{"formula": "Sr4NbSb3O14", "sg": "Cm, monoclinic", "xc": "SOGGA11", "remark": "doubtful: it includes the strain energy of another functional's geometry", "formation energy referenced to the Cmc21 phases of Sr2Nb2O7 and Sr2Sb2O7 [meV/atom]": -8.442}